Compound; Case; Method; Remark; Calculated mean energy of the third-lowest impurity band in the gap (above the valence band edge) [eV]; Calculated bottom of the third-lowest impurity band in the gap (above the valence band edge) [eV]; Calculated top of the third-lowest impurity band in the gap (above the valence band edge) [eV]; Filling of the third-lowest impurity band in the gap [%]; Share on I of the third-lowest impurity band in the gap [%]; Share on I's neighbors of the third-lowest impurity band in the gap [%]
I-doped β-Ga₂O₃ (C2/m, 5.56% of O sites substituted, 3.2×10²¹ cm⁻³); neutral dopants in periodic images, 3 Ga neighbours, 1 tetrahedral, cell of undoped host at r2SCAN, no SOC; LAK on r2SCAN geometries; "not checked against measurements; the valence band edge is ill-defined"; 1.00; 0.85; 1.17; 100; 44; 4